DFT results

HSE06 predicts that NaRb₂TlCl₆ (sodium rubidium thallium chloride) (R-3) has a formation enthalpy of -1.56 eV per atom.
rev-vdW-DF2 gives chalcopyrite ZnGeSb₂ (I-42d) a formation enthalpy of 0.01 eV per atom.
PET-MAD-S 1.6 (machine-learned potential) predicts that CuBaF₃ (copper barium fluoride) (Pm-3m) has a formation enthalpy of -2.84 eV per atom.
When Ti2Ni (Fd-3m) is measured, the formation enthalpy is -0.289 eV/atom (298 K). RPA@r2SCAN gives Ti2Ni (I4/mmm) a formation enthalpy of -0.28 eV per atom.
HSE06 gives the Ta-Ti-Ni-Al compound Ta₂TiNi₆Al₃ (Immm) a formation enthalpy of -0.53 eV per atom.
r2SCAN+SOC predicts that the Zr-Nb-In compound ZrNbIn (I4mm) has a formation enthalpy of -0.12 eV per atom.
WC predicts that CaLa₂InS (calcium lanthanum indium sulfide) (P4/mmm) has a formation enthalpy of -1.01 eV per atom.
r²SCAN gives Ca₃RhC₄ (calcium rhodium carbide) (C2/m) a formation enthalpy of -0.34 eV per atom.
AM05 predicts that CsLuTe₂ (cesium lutetium telluride) (R-3m) has a formation enthalpy of -1.38 eV per atom.
PET-MAD-S 1.6 (machine-learned potential) predicts that LiAlTe₂ (lithium aluminum telluride) (I4/mcm) has a formation enthalpy of -0.73 eV per atom.
LDA gives SrCaHf2O6 (Imm2) a formation enthalpy of -3.81 eV per atom.
As measured, NaHSeO4 (phase not stated) has a formation enthalpy of -821.4 kJ/mol (298 K). r²SCAN gives NaHSeO₄ (I-4) a formation enthalpy of -0.82 eV per atom.
r²SCAN gives Hg2ZnSe2Te (I-4m2) a formation enthalpy of -0.39 eV per atom.
MACE-MPA-0 (machine-learned potential) gives Na₂HfTeO₆ (R-3) a formation enthalpy of -2.24 eV per atom.
HSE06 predicts that InAl₂P₂As (P3m1) (remark: doubtful: it includes the strain energy of another functional's geometry) has a formation enthalpy of -0.56 eV per atom.
RPA@r2SCAN predicts that SrPbSe2 (P4/mmm) has a formation enthalpy of -1.50 eV per atom.